Simulation summary

Crystal & Space group & System & Functional & Mean distance from P to 4 N neighbours (for the defect's P) [Å] \\
\hline
β-silicon nitride & - & P atom occupying a Si lattice site (P$_{Si}$), defect charge +1, Cs point symmetry & PBEsol at r2SCAN's lattice & 1.662 \\
wurtzite gallium(III) nitride & #186 & P atom occupying a Ga lattice site (P$_{Ga}$), charge state +2, C_3v symmetry & HSE06 at r2SCAN's lattice & 1.695 \\